{"compound": "In2Ca4O", "space_group": "No. 141", "method": "r2SCAN", "bulk modulus B [GPa]": 49}
{"compound": "Cs2V4O9", "space_group": "I-42d", "method": "r²SCAN+U", "VB1–VB2 splitting in the spin channel of the VBM [eV]": 0.00}
{"compound": "La8O3N4", "space_group": "No. 12", "method": "r2SCAN", "La 5d PDOS at E_F (states/eV/La atom)": 0.52, "La 4f PDOS at E_F (states/eV/La atom)": 0.075, "O 2p PDOS at E_F (states/eV/O atom)": 0.030, "N 2p PDOS at E_F (states/eV/N atom)": 0.051}
{"compound": "AgRhMg4La2", "space_group": "No. 38", "method": "r2SCAN", "real permittivity ε′ at 633 nm": -6.0, "imaginary dielectric function ε_2(633 nm)": 20}
{"compound": "W2CaO6", "space_group": "No. 12", "method": "r²SCAN+U", "density ρ [g/cm3]": 7.02}
{"compound": "Zn5Pd5Ca2", "space_group": "No. 47", "method": "r2SCAN", "real permittivity ε′ at 633 nm": -11, "imaginary dielectric function ε_2(633 nm)": 13}
{"compound": "Ga2Pd3La2", "space_group": "No. 63", "method": "r2SCAN", "shortest Pd–Ga distance [angstrom]": 2.59, "shortest La–Pd distance [angstrom]": 3.02}
{"compound": "SnInAg2Te4", "space_group": "No. 121", "method": "r²SCAN+rVV10", "real permittivity ε′ at 633 nm": 8.0, "imaginary dielectric function ε_2(633 nm)": 3.5}
{"compound": "FeC6O4Cl2·3H2O", "space_group": "No. 15", "method": "r²SCAN+U+rVV10", "shortest H–O distance [angstrom]": 0.97, "shortest C–O distance [angstrom]": 1.26, "C–C nearest-neighbor distance [angstrom]": 1.39, "shortest C–Cl distance [angstrom]": 1.73, "shortest Fe–O distance [angstrom]": 2.08}
{"compound": "AlZn6Y2", "space_group": "No. 12", "method": "r2SCAN", "free-carrier plasma frequency [eV]": 4.83, "root-mean-square Fermi velocity [×10⁵ m/s]": 6.11, "λ × ρ_0 [×10⁻¹⁶ Ω m²]": 13.7, "plasma frequency along the direction where it is lowest [eV]": 4.40, "highest plasma frequency ω_p in any direction [eV]": 5.13, "product of resistivity and electron mean free path along the most favourable axis [×10⁻¹⁶ Ω m²]": 12.5}
{"compound": "C9H12BIO5", "space_group": "No. 2", "method": "r²SCAN+rVV10", "ΔE_f [eV per atom]": -0.43}
{"compound": "BiIn2", "space_group": "No. 63", "method": "r²SCAN+rVV10", "calculated band gap with SOC [eV]": 0.00}